Simulation summary

1. quartz (SiO₂) [P3₂21], substitutional C on the Si site paired with interstitial O, charge -1, spin 1/2, about C1 symmetry, nucleus: O with 1 Si at 1.64 Å, part of the defect and with the most spin: DD-PBE0 on HSE06 geometries (remark: this charge is never the stable one) isotropic ¹⁷O hyperfine coupling a -56.9 MHz, axial ¹⁷O hyperfine coupling b (A∥ = a + 2b) -134 MHz, quadrupole coupling eQVzz/h of ¹⁷O -13.3 MHz, net spin on the atom (in its Voronoi cell) 0.868 electrons